{"compound": "Bi2Te3-type diindium tritelluride", "space_group": "R3̄m, no. 166", "system": "two-dimensional structure, thickness of 3 layers", "method": "r²SCAN+D3(BJ)", "mean nearest-neighbour (NN) spacing [Å]": 2.928, "distance between the outermost atomic planes [Å]": 26.41, "average layer spacing d_avg [Å]": 9.754}
{"compound": "RhTa₄", "space_group": "I4/m, no. 87", "system": "(110) slab, slab thickness = 10.1 Å", "method": "DFT (r2SCAN)", "mean nearest-neighbour (NN) spacing [Å]": 2.727, "slab thickness between the outermost nuclei [Å]": 8.657, "closest atom–atom distance [Å]": 2.624}